DFT results

Crystal; Case; Theory; Remark; Optical m* for n-type carriers [m₀]; ω_p (unscreened) [eV]
InGaZnO4 (R3m) with P on 11.1% of the Zn sites (1.4×10²¹ cm⁻³); crystal with Ga and Zn in separate layers, periodic array of neutral dopants, at the undoped r2SCAN lattice, site symmetry m, no spin-orbit coupling; HSE06 on r2SCAN geometries; "this method missed its lab check; the host is distorted throughout the cell; another form is close in energy, and other methods may prefer it"; 0.487; 1.97